Calculated properties

Formula	Case	Theory	Remark	Change in mean BE difference (O 1s minus Zn 2p) relative to crystalline ZnO, upper extreme of 7 quenched samples [eV]	1σ spread of the change in the mean binding energy difference (O 1s − Zn 2p) across 7 quenched samples [eV]
amorphous InZnO_x (In/Zn = 1/3)	free of defects	HSE06 ΔSCF on r2SCAN geometries	such values missed their lab check; a learned potential made the glass	-0.41	0.05